Simulation summary

Formula  Space group  Case  Theory  Electron affinity χ [eV]
(1 0 0) beta-TaNO surface  -  film thickness 4.9 Å  HSEsol  5.35
(0 0 1) Ra2GeO4 surface  I4/mmm  film thickness 13.3 Å  HSE12s  0.69